Calculations on CaMg2Hg2 in I4/mmm (on the lattice of CaMg2Au2) with HSE06 yield a lowest optical phonon at the zone centre (negative if imaginary) of 57.86 cm⁻¹. With HSE06, we obtain for TiCu2Al in Fm-3m (+1% biaxial strain in the (110) plane) a lowest optical phonon at the zone centre (negative if imaginary) of 137.5 cm⁻¹. With PET-OMAD-S (machine-learned potential), we obtain for Sr2Cu2Ag in No. 71 a lowest optical phonon at the zone centre (negative if imaginary) of 80.44 cm⁻¹. With rVV10, we obtain for Hg3Ga3Te2SeI3 in No. 157 a lowest optical phonon at the zone centre (negative if imaginary) of 25.15 cm⁻¹. With GGA-PBEsol, we obtain for TaPd2P2 in No. 164 a lowest optical phonon at the zone centre (negative if imaginary) of 118.2 cm⁻¹. With Hartree-Fock, we obtain for AgAuCdSiS4 in No. 82 a lowest optical phonon at the zone centre (negative if imaginary) of -32.06 cm⁻¹. Calculations on Pb3SnSeTe3 in No. 123 ((001) biaxial strain, ε = +2%) with LDA yield a lowest optical phonon at the zone centre (negative if imaginary) of -46.76 cm⁻¹. Calculations on A15 Mo3Sn in No. 223 with PET-OMat-S (machine-learned potential) yield a lowest optical phonon at the zone centre (negative if imaginary) of 107.2 cm⁻¹.